DFT results

[DFT (r2SCAN)] CsNaFe4As4 (space group P4/mmm): energy of formation = -0.3 eV per atom
[Boltzmann equation in the hybrid HSE06] Mg4VO5 (space group I4/mmm), temperature: 300 (remark: without scattering by spins): mean lattice thermal conductivity in HSE06 at 300 K = 30.5 W/(m K), lattice thermal conductivity in its worst direction at 300 K by the Boltzmann equation in HSE06 = 22.73 W/(m K), ratio of the best direction's lattice thermal conductivity to the worst's at 300 K by the Boltzmann equation in HSE06 = 1.51
[r2SCAN+rVV10, from the optical spectrum] PrYTe2 (space group R-3m): plasma energy of the free electrons = 5.09 eV
[DFT (r2SCAN)] MgTaN2 (space group R-3m): density = 9.36 g/cm³, energy above competing phases = 95 meV/atom, cohesive energy = 6.07 eV/atom, states at Fermi level = 0.25 per eV per atom